Simulation summary

Al3Ni (C2/m), +1% uniaxial strain along [100] by DFT-r2SCAN -> volume 13.9 Å³/atom
GeMgSe2 (P-3m1) by N12-SX -> volume 21.5 Å³/atom